DFT results

PET-OMAD-S (machine-learned potential) predicts that GeSi2C2Sn (space group Imm2) has a formation energy of 0.21 eV/atom.

BLYP gives Nb2MoRu3Si3 (space group Amm2) a formation energy of -0.38 eV/atom.

DFT-PBE predicts that MoSeTe (space group P-3m1) (remark: doubtful: it includes the strain energy of another functional's geometry) has a formation energy of -0.44 eV/atom.

DFT-PBE gives MnSiO4 (space group Cmmm) (remark: not the ground state) a formation energy of -2.13 eV/atom.

PW91 gives TiW (space group R-3m) (remark: doubtful: it includes the strain energy of another functional's geometry) a formation energy of 0.25 eV/atom.

DFT-PBEsol gives Sn3GeSi2N8 (space group Pm) (remark: doubtful) a formation energy of -0.26 eV/atom.

TPSS gives K5PS4Cl2 (space group Amm2) (remark: doubtful: it includes the strain energy of another functional's geometry) a formation energy of -1.31 eV/atom.

DFT-PBEsol gives Ge2Sb2S5 (space group Cm) a formation energy of -0.25 eV/atom.

SevenNet-0 (machine-learned potential) predicts that GaSc4N5 (space group Immm) has a formation energy of -1.59 eV/atom.

SevenNet-l3i5 (machine-learned potential) gives Pb3S2Se (space group I4/mmm) a formation energy of -0.55 eV/atom.

DFT-PBEsol gives AuKS5 (space group Ibam) (remark: doubtful: it includes the strain energy of another functional's geometry) a formation energy of -0.34 eV/atom.

DFT (LDA) predicts that Ag4Co (space group P-1) has a formation energy of 0.31 eV/atom.

DFT-PBE predicts that Al2PtCo (space group P2/m) (remark: doubtful: it includes the strain energy of another functional's geometry) has a formation energy of -0.71 eV/atom.

LAK gives HfVO4 (space group I-4m2) (remark: doubtful: it includes the strain energy of another functional's geometry) a formation energy of -3.24 eV/atom.

PET-OMat-S (machine-learned potential) gives Ge7C (space group P3m1) a formation energy of 0.34 eV/atom.

RPBE gives HfSiC2 (space group P3m1) (remark: doubtful: it includes the strain energy of another functional's geometry) a formation energy of -0.08 eV/atom.

DFT-PBEsol gives RuNb (space group R-3m) a formation energy of 0.07 eV/atom.

Experiment gives MgSiO3 (enstatite, Pbca) a formation enthalpy of -1545 kJ/mol, or -3.2019 eV/atom (298 K). MACE-MPA-0 (machine-learned potential) predicts that MgSiO3 (space group C2/m) has a formation energy of -2.92 eV/atom.

DFT-r2SCAN predicts that defect chalcopyrite mercury gallium sulfide has a formation energy of -0.68 eV/atom.

DFT-PBEsol gives rhombohedral Co17Th2 a formation energy of -0.11 eV/atom.

DFT-PBEsol gives Co3RuSi4 (space group R3) a formation energy of -0.69 eV/atom.

DFT-PBE predicts that CrSe2O6 (space group P21/c) has a formation energy of -1.12 eV/atom.

rSCAN predicts that a freestanding sheet of ReVS2Se2 (remark: doubtful: it includes the strain energy of another functional's geometry) has a formation energy of -0.77 eV/atom.

SevenNet-0 (machine-learned potential) gives TiRuHfN3 (space group Imm2) a formation energy of -1.07 eV/atom.

DFT-r2SCAN predicts that Al2GaScP4 (space group P4/mmm) has a formation energy of -0.55 eV/atom.

DFT-r2SCAN predicts that lithium indate (space group R-3m) has a formation energy of -1.86 eV/atom.

DFT-PBEsol predicts that PbGaZn3Ni3 (space group Amm2) has a formation energy of 0.02 eV/atom.

PET-MAD-S 1.6 (machine-learned potential) gives Ga3ZrIr4 (space group Im-3m) a formation energy of -0.57 eV/atom.

MACE-MPA-0 (machine-learned potential) predicts that caesium tetrachloropalladate(II) (space group P4/mmm) has a formation energy of -1.53 eV/atom.

PBE+D3(BJ) predicts that TaFeS4 (space group P-6m2) has a formation energy of -0.77 eV/atom.

DFT-PBE predicts that CsCl-type nickel beryllide has a formation energy of -0.47 eV/atom.

DFT-r2SCAN gives Pb2CGe (space group P-4m2) a formation energy of 0.97 eV/atom.